Computed values

compound, symmetry, case, theory, remark, surface energy per unit area [J m⁻²]
Ca2WO5, #5, "(001) slab, d_slab = 21.5 Å", SevenNet-0 (machine-learned potential), -, 0.62
CaCoTeO5, #15, "(010) slab, d_slab = 9.2 Å", PET-OMat-S (machine-learned potential), -, 1.51
Y3RhPd2InSn2, Amm2, "(110) surface, 7.1 Å film", HISS, doubtful: it includes the strain energy of another functional's geometry, 1.44
Ta4WMo5, #123, "(110) slab, d_slab = 4.5 Å", r2SCAN+SOC, doubtful: it includes the strain energy of another functional's geometry, 3.03
wolframite-type MgMoO4, P2/c, "(010) surface, 5.7 Å film", r2SCAN+D3(BJ)-ATM, -, 0.69
B11 TiAg, #129, "(101) slab, d_slab = 8.1 Å", HSE06, doubtful: it includes the strain energy of another functional's geometry, 1.82
Hg5Se3Te2, #44, "(100) slab, d_slab = 8.9 Å", LDA, doubtful: it includes the strain energy of another functional's geometry, 0.27
Ba2Au2Sn, #71, "(010) slab, d_slab = 9.6 Å", r2SCAN+SOC, doubtful: it includes the strain energy of another functional's geometry, 0.49
PtNiSi, #129, "(001) slab, d_slab = 12.0 Å", LDA, doubtful: it includes the strain energy of another functional's geometry, 2.09
SrNi2Ga2, #70, "(001) slab, d_slab = 9.4 Å", HSE06, doubtful: it includes the strain energy of another functional's geometry, 1.33
Sr2PdO4, Pbam, "(010) surface, 4.9 Å film", GGA-PBEsol, -, 1.46
Co3Ga2Al, #123, "(110) slab, d_slab = 8.0 Å", GGA-PBEsol, -, 1.96
Sc5Ru4In, #123, "(101) slab, d_slab = 6.3 Å", MACE-MPA-0 (machine-learned potential), -, 1.84
V2Ni13, #2, "(001) slab, d_slab = 12.3 Å", GGA-PBEsol, -, 2.82
BaZnGa, #62, "(010) slab, d_slab = 9.7 Å", HSE06, doubtful: it includes the strain energy of another functional's geometry, 0.46
NbVC, #12, "(010) slab, d_slab = 6.0 Å", r²SCAN, -, 3.15
TiW2, #139, "(001) slab, d_slab = 14.2 Å", GGA-PBEsol, -, 4.57
HfPdSi, #11, "(010) slab, d_slab = 3.9 Å", HSE06, doubtful: it includes the strain energy of another functional's geometry, 2.15
Rh3Pt, #194, "(0001) slab, d_slab = 8.8 Å", GGA-PBEsol, -, 2.17
HfSeTe, #216, "(100) slab, d_slab = 9.7 Å", HSE06, doubtful: it includes the strain energy of another functional's geometry, 0.70
MgCo3Al2, P4/mmm, "(110) surface, 8.1 Å film", PET-OMat-S (machine-learned potential), -, 1.90
Pb4SnSe2Te3, C2/m, "(010) surface, 6.7 Å film", HSE06, doubtful: it includes the strain energy of another functional's geometry, 0.45
Mg4Cu5Zn, #123, "(110) slab, d_slab = 6.5 Å", r²SCAN, -, 1.12
LaFeO3, #167, "(11-20) slab, d_slab = 5.4 Å", GGA-PBEsol, -, 0.88